Computed values

ScInAl4N6 (space group Cm); PBEsol; average distance d_avg from Sc to the 4 nearest atoms 2.048 Å; average distance d_avg from In to the 4 nearest atoms 2.106 Å
Sc5Bi3O4S8 (space group Imm2); r2SCAN+D3(BJ); average distance d_avg from Sc to the 4 nearest atoms 2.391 Å